Simulation summary

| Crystal | Symmetry | System | Theory | Remark | Result |
|---|---|---|---|---|---|
| hydroxylated β-Ga2O3(010), with 5.8 terminal OH and 5.8 bridging OH per nm² | - | surface Ga atom (bonded to 3 O, and to N of the adsorbate; 1.6 Å below the adsorbate-free surface's top heavy atom) beside the adsorbed product of the step OH* + N2H4 → NHNH2* + H2O, coverage 0.73 per nm² | PBEsol ΔSCF on r2SCAN+rVV10 geometries | its lab check passed, but had no case like this; the product may have lower forms | core-level Ga 2p3/2 binding-energy shift (relative to the substrate's own line) -0.05 eV |
| the reactant complex of the gas-phase ligand exchange TaH3Cp2 + AlCl3 → TaH2Cp2Cl + AlHCl2 | - | singlet | r2SCAN-D4//ωB97X-D3(BJ) | not checked against measurements | enthalpy at 298 K relative to the separated reactants -125.7 kJ/mol |
| α-cristobalite SiO₂(101) at a hydroxyl coverage of 4.9 nm⁻² (one OH per silanol Si) | - | reaction O-Si(SiCl3)Cl2* + iPrOH → O-Si(SiCl3)Cl(OiPr)* + HCl (co-reactant's ligand exchange; following O-H* + Si2Cl6 → O-Si(SiCl3)Cl2* + HCl; the grafted Si is bonded to one O of the surface; SiCl3 = trichlorosilyl), 1.63 nm² cell | transition-state theory on r2SCAN+rVV10 | this method missed its lab check on barriers; a higher saddle may lie on the way | log10 of the rate constant of crossing the barrier in s⁻¹ (from the adsorbed state, 300 °C) 6.5; log10 of the rate constant of crossing the barrier in s⁻¹ (from the adsorbed state, 400 °C) 7.3 |
| a-In–Ga–Zn–O with cation ratio In:Ga:Zn = 10:1:1 | - | O atom (bonded to 2 In and 1 Ga; to 3 In and 1 Ga without the defect; 2.37 Å from the defect) at an O vacancy (charge +2; the missing O was bonded to 2 In and 1 Ga; nearest metals Ga at 2.1 Å, In at 2.4 Å, In at 2.4 Å, Zn at 2.9 Å and In at 3.5 Å) | DFT-r2SCAN | not checked against measurements; a learned potential made the glass; without the cell's charged background, about 0.2 eV higher per unit of positive charge; with the core hole its sign may differ | initial-state O 1s binding-energy shift (relative to its element's mean in the defect-free film) 0.26 eV; initial-state O 1s binding-energy shift (relative to the same atom without the defect) 0.43 eV |
| beta-Si3N4 | P63/m | C on Si's site next to Hf on Si's site, charge -1, spin 1/2, about Cs symmetry, nucleus: N with 1 C at 1.46 Å and 2 Si at 1.74 to 1.78 Å, 1.46 Å from the atom with the most spin, mean of 2 alike | r2SCAN on HSE06 geometries | - | net spin on the atom (in its Voronoi cell) 0.053 electrons |
| As substituting for Si at the tetragonal MoSi₂(110)/N-terminated WC-type TaN(0001) coincidence interface | - | one solute atom per 0.71 nm², matched at 4:9 surface cells, rotated by 0.1°, TaN strained by 2.8% and 2.5% | DFT-r2SCAN | not checked against measurements; an idealized interface, with no sites tried inside the TaN; the host has moments that may be an artifact; the fracture surfaces are metastable | free-surface segregation energy from a substitutional site in bulk MoSi2 (negative if bound) (solute on the MoSi2 fracture surface) -2.14 eV |
| w-aluminium nitride | - | O substituting for N adjacent to Sc substituting for Al, charge 0, spin 1/2, about C1 symmetry, nucleus: Al with 4 N at 1.87 to 1.91 Å, 3.0 Å from the atom with the most spin | DD-PBE0 on HSE06 geometries | the isotropic part lacks core polarization | isotropic ²⁷Al hyperfine coupling a -6.62 MHz; axial ²⁷Al hyperfine coupling b (A∥ = a + 2b) 3.74 MHz |
| thermal atomic layer deposition of rhodium on Rh(211) from alternating pulses of Rh(EtCp)(cod) and H₂O | - | doses: 10 Pa for 2 s then 100 Pa for 10 s, with 5 s purges, cod: 1,5-cyclooctadiene | a mean-field microkinetic model on r2SCAN+rVV10//rev-vdW-DF2 (worse than guessing on published processes) | this model missed its lab check; every site acts as a step edge in the model; the precursor already loosens a ligand as it lands; the model has no sink for the precursor's carbon, so any that stays limits growth; the slab's lower magnetic state isn't used | lowest temperature of the ALD window (scanned from 50 to 400 °C) 250 °C |
| the aqueous cleavage of the Ga-P bond of Ga(OH)2(H2O)-PH2 (a cluster model of GaP) by H3PO4 | - | no further explicit waters, etchant at 1 mol/L, a path on which the metal first binds the new group | r2SCAN-D4/SMD//B3LYP-D4 | this method missed its lab check; no saddle was found, so a constrained structure stands in for it; in ωB97M-V/SMD it lies below a neighboring minimum, so is no barrier from that side; includes the metal's uptake of water; the metal may hold too few waters | Gibbs energy of the third transition state relative to the separated reactants (Ga-P breaks, 25 °C) -26.7 kJ/mol |
| an extra Br atom in amorphous Ta2N | - | mean over cells, most stable site half filled in equilibrium with ideal Br2 gas | RPBE on rescaled r2SCAN geometries | not checked against measurements; a cell of the glass isn't fully settled; a most stable site has a host atom moved to another place, and a lower one may have been missed; a site's energy may be too low, if the glass itself settled; a learned potential made the glass | log10 of the gas pressure in bar (25 °C) 31.7; log10 of the gas pressure in bar (100 °C) 27.3; log10 of the gas pressure in bar (400 °C) 19.2 |
| Ar at the Σ13 (510)[001] symmetric tilt grain boundary in bcc Mo | - | substituting for Mo 0.8 Å from the boundary plane, one solute atom per 0.76 nm² | DFT-r2SCAN | this method missed its lab check; the solute relaxes over 1 Å off that site | segregation energy from a substitutional site in bulk Mo (negative if bound) -2.50 eV |
| Sn diffusion along the (11-21)[1-100] symmetric tilt grain boundary in hcp Ru | - | - | RPBE | the same calculation in r2SCAN missed its lab check | migration barrier of the pair of substitutional Sn and a vacancy on Ru sites (along [1-100]) 1.77 eV; migration barrier of the pair of substitutional Sn and a vacancy on Ru sites (along [11-2-6]) 1.77 eV |
| 4H-carborundum | - | Si on the C site adjacent to Si on the C site, 4H polytype, charge +2, Cs symmetry, local vibrational mode: the 3rd highest of 3, in a phonon gap | DFT-r2SCAN | - | share of the mode's kinetic energy (on the defect's Si) 0.36; share of the mode's kinetic energy (on a Si 2.18 Å from the defect's Si, the higher in share of 2 such) 0.23; share of the mode's kinetic energy (on a Si 2.18 Å from the defect's Si, the lower in share of 2 such) 0.14; share of the mode's kinetic energy (on a Si 2.52 Å from the defect's Si) 0.06; share of the mode's kinetic energy (on a nearby Si) 0.05; angle of the motion from the c axis (for the defect's Si) 45 degrees |
| adsorbate-free rutile SnO₂(110) | - | etch step *SnF2 + HF(g) → *SnF2-F + H (on 1 O) (HF splitting its H-F bond; once the site has reacted with 2 HF), 1.29 nm² cell | r2SCAN+rVV10 | not checked against measurements; sensitive to the slab's thickness | reaction energy (from the separated reactants to the product) 0.41 eV |
| B4 zinc monoxide | - | As substituting for O, net spin 0 μB at charge +5 and 1 μB at charge +4, in a metastable form at charge +5 | DFT-HSE06 | it has rearranged away from the named sites; one charge is never the lowest (negative U); the same atoms are lower as another defect; an unsure charge correction; one vibration describes it poorly; from an extrapolated curve; such barriers missed their lab check, and real ones can be far lower | classical capture barrier from the configuration-coordinate curves (electron capture at charge +5) 0.03 eV; Marcus capture barrier (electron capture at charge +5) 0.04 eV; Marcus capture barrier (hole capture at charge +4) 0.10 eV |
| free-standing (001) slab of polar orthorhombic (Pca21) Hf₀.₅Zr₀.₅O₂ with 6 cation layers | - | polar axis c, Hf and Zr in alternate planes, 1×2 cell, with 1 × (F⁻ added on the positive face and O replaced by F on the negative face) per 53 Å² cell | r2SCAN on r2SCAN+rVV10 geometries | not checked against measurements | vacuum level at the polarization's positive face minus that at its negative face 0.39 eV |